Simulation summary

MS-PBEl run on orthorhombic Ti3Sn (remark: doubtful: it includes the strain energy of another functional's geometry) finished: E_f = -0.4 eV per atom
optB88-vdW run on Sc4P3Se (space group Pm-3m) finished: E_f = -1.7 eV per atom
PBEsol run on HfZr3Zn2N2 (space group Cm) finished: E_f = -1.1 eV per atom
PBEsol run on cubic Laves phase TaCo2 finished: E_f = -0.3 eV per atom
RPA@r2SCAN run on Pd2CuAl (space group Cmmm) finished: E_f = -0.6 eV per atom
rev-vdW-DF2 run on Ag2ZnAsS4 (space group I-42m) (remark: doubtful: it includes the strain energy of another functional's geometry) finished: E_f = -0.2 eV per atom
r2SCAN run on FeGa2 (space group Fddd) finished: E_f = 0.1 eV per atom
r2SCAN+rVV10 run on Ni3WB4 (space group Cm) finished: E_f = -0.2 eV per atom
PBEsol run on PbSi6C (space group P3m1) finished: E_f = 0.4 eV per atom
AM05 run on ScZrIr2 (space group Fm-3m) finished: E_f = -0.8 eV per atom
LDA run on In2Ga2AlAs5 (space group Imm2) (remark: doubtful: it includes the strain energy of another functional's geometry) finished: E_f = -0.3 eV per atom
LAK run on NbMo2Pt (space group P4/mmm) finished: E_f = -0.2 eV per atom
r2SCAN+rVV10 run on Ni4TeS3 (space group Pm) finished: E_f = -0.4 eV per atom
r2SCAN run on CaAl2P2 (space group R-3m) finished: E_f = -0.9 eV per atom
HSE06 run on NbNi2 (space group I4/mmm) (remark: doubtful: it includes the strain energy of another functional's geometry) finished: E_f = -0.2 eV per atom
rVV10 run on Ca3La3AlGa2Si3 (space group C2) (remark: doubtful: it includes the strain energy of another functional's geometry) finished: E_f = -0.5 eV per atom